DFT results

a-Al₀.₆Mg₀.₃₄Ti₀.₀₆Ox by DFT-HSE06 (remark: a learned potential made the glass) -> calculated gap with tail states 4.79 eV